Calculated properties

| formula | system | method | remark | vacuum level (VL) shift due to the adsorbate, referenced to the adsorbate-free surface [eV] |
|---|---|---|---|---|
| adsorbate-free In2O3(111) in the bixbyite structure | reacted Cl2 (split into Cl (on O) and Cl (on In)), coverage 0.56 × 10¹⁴ cm⁻² | r2SCAN on r2SCAN+rVV10 geometries | other products may be lower | 0.16 |
| bare In0.5Ga0.5As(110) | intact adsorbed H2S, coverage 0.69 per nm² | r2SCAN on r2SCAN+rVV10 geometries | the alloy is an ordered stand-in | -0.15 |
| diamond(100)-(2×1), with one H on each dimer atom | reacted atomic O (turned into OH (with H from the slab, on C)), coverage 0.99 × 10¹⁴ cm⁻² | r2SCAN on r2SCAN+rVV10 geometries | other products may be lower | 0.08 |
| amorphous HfO2 with 6.7 F per nm² | intact adsorbed GaMe3, coverage 0.84 per nm² | r2SCAN on r2SCAN+rVV10 geometries | one small patch, and a learned potential made the glass; the surface is metastable, as it has a lower form | -0.16 |